Simulation summary

At the HSE06 with spin–orbit coupling level, silver permanganate in P2_1/c shows an undoped thermopower S at 900 K with relaxation time inversely proportional to the DOS of 386 uV/K.